| crystal | space group | theory | density [g/cm³] | energy above competing phases [meV/atom] |
|---|---|---|---|---|
| LiSbTeO6 | R3 | optB86b-vdW | 5.80 | 32 |